DFT results

Ru (0001), bare, inhibitor layer of butylsilane (bound by SiH3(nBu) → SiC4H10* + H2), supercell area 1.57 nm², surface density 0.6 molecules per nm² | r²SCAN+rVV10 (remark: some protons have moved) | van der Waals surface coverage 0.22 | diameter of the widest gap between adsorbed molecules 8.8 Å | average height of each molecule's highest atom above the surface 4.9 Å
AlH2F on the Al-terminated (100) surface of RuAl | RPBE//rev-vdW-DF2 (remark: the same calculation in rev-vdW-DF2 missed its lab check) | E_ad (negative = bound) -1.90 eV | ΔE_f (vs. Al(s), HF(g), H2(g)) -2.32 eV
4H-SiC, complex formed by O at the C position and N at the C position, 4H polytype, charge 0, spin 1/2, on the hexagonal site of C and the quasi-cubic site of C, about Cs symmetry, nucleus: N with 3 Si at 1.78 to 1.79 Å, part of the defect, 2.73 Å from the atom with the most spin | HSE06 (remark: this charge is never the stable one) | nitrogen-14 hyperfine interaction tensor eigenvalue closest to zero 32.0 MHz | ¹⁴N principal hyperfine coupling constant (middle by magnitude) 32.0 MHz | largest-magnitude principal value of the ¹⁴N hyperfine tensor 40.3 MHz | part of the ¹⁴N hyperfine constant a_iso due to core-electron spin polarization -2.10 MHz
adsorbed ruthenium cluster of 4 atoms on clean α-MoO3(010), most stable three-dimensional or standing geometry | r²SCAN+rVV10 (remark: an atom lies within the surface) | shortest Ru-Ru internuclear distance in the cluster 2.31 Å | minimum distance to surface O atoms 1.97 Å | cluster net charge from Bader analysis 2.47 e | Σm_Hirshfeld over the cluster atoms (spin only) 4.0 μ_B | adhesion energy from a single-point free-cluster reference at the supported geometry (positive if bound) 7.11 eV
an O vacancy with added N near the interface of amorphous Al2O3 on amorphous InGa3Zn2O8, 0.3 Å into the amorphous InGa3Zn2O8 from interface 1 | HSE06 (remark: one site in one model; this method missed its lab check) | isotropic 14N hyperfine parameter at the most spin-polarized atom in charge state +4 18.6 MHz
Co (0001), bare, reaction [C2H5O]* + Hf(NMe2)4 → NMe2* + [C2H5O]Hf(NMe2)3 (Hf(NMe2)4 = tetrakis(dimethylamido)hafnium) at a full inhibitor layer of ethanol (bound by EtOH → C2H5O* + ½ H2; 5.4 per nm²), lateral cell area: 1.47 nm² | optB88-vdW//r²SCAN+rVV10 (remark: not checked against measurements) | reaction energy before product desorption, relative to the separated reactants -0.33 eV
wurtzite GaN co-doped with Li (8.33% of cation sites) and Nb (8.33% of cation sites), fully relaxed, single Ga40Li4Nb4N48 SQS | r²SCAN+rVV10 (remark: not checked against measurements) | ε_11^S (static, ⊥ c) 11.14 | static relative permittivity ε_r along c at constant strain 16.08
Cu_i in amorphous LaAlO3, in charge state +1, mean value across supercells | r²SCAN (remark: a learned potential made the glass) | q_Bader(Cu) at the migration saddle 0.61 e | M_tot (migration transition state) 0 μ_B | shortest interatomic distance to Cu at the migration transition state 1.82 Å | strain energy of the amorphous host at the migration saddle point 1.90 eV